Calculated properties

HSE06 run on ZrSe3 [P21/m] finished: calculated band gap = 1.2 eV; vs lab value: optical gap 1.25 eV (ZrSe3 type)